{"compound": "Na2Li2SeS3", "space_group": "#156", "method": "PBE", "remark": "doubtful: the cell and its end members may not have kept one structure", "formation energy referenced to the P3m1 phases of NaLiS2 and NaLiSe2 [meV/atom]": -2.063}
{"compound": "NaLiSeS", "space_group": "P3m1", "method": "SCAN", "remark": "doubtful: it includes the strain energy of another functional's geometry", "formation energy referenced to the P3m1 phases of NaLiS2 and NaLiSe2 [meV/atom]": 7.388}
{"compound": "Na2Li2Se3S", "space_group": "#156", "method": "PBE", "remark": "doubtful: the cell and its end members may not have kept one structure", "formation energy referenced to the P3m1 phases of NaLiS2 and NaLiSe2 [meV/atom]": 16.35}